{"compound": "α-quartz SiO2(0001) with 9.7 geminal silanols per nm²", "system": "C atom (in C12H33HfN4; bonded to 2 H, N and C; C-N 1.45 Å, C-C 1.53 Å; one of 3 alike) of reacted Hf(NEtMe)4 (turned into C12H33HfN4 (with H from the slab, on O)), coverage 0.70 per nm²", "method": "HSE06 ΔSCF on r²SCAN+rVV10 geometries", "remark": "not checked against measurements; other products may be lower", "XPS chemical shift of C 1s vs. C bonded to 2 H, N and C in Hf(NEtMe)4(g) [eV]": -0.19}